Q: What does rev-vdW-DF2 give for solid Zr(C11H19O4)2(NEt2)2 (C11H19O4 has SMILES CC(C)(C)OC(=O)C=C([O-])OC(C)(C)C) (hypothetical P-1 molecular crystal with the packing of its Hf counterpart, primitive cell with Z = 4, disorder represented by an ordered model)?
A: The average Zr-O bond distance is 2.182 angstrom, the average Zr-N bond distance is 2.081 angstrom, the closest intermolecular O···H contact is 2.32 angstrom, the closest intermolecular C···H contact is 2.64 angstrom and the shortest intermolecular d(H···H) is 2.18 angstrom.

Q: What does rev-vdW-DF2 give for solid Zr(C7H14NO)4 (C7H14NO has SMILES CC(C)N=C([O-])C(C)C) (molecular crystal, space group P-1, 4 formula units per primitive cell)?
A: The average Zr-O bond distance is 2.221 angstrom, the average Zr-N bond distance is 2.305 angstrom, the closest intermolecular O···H contact is 2.30 angstrom, the shortest intermolecular d(H···H) is 2.11 angstrom and the closest intermolecular C···H contact is 2.76 angstrom.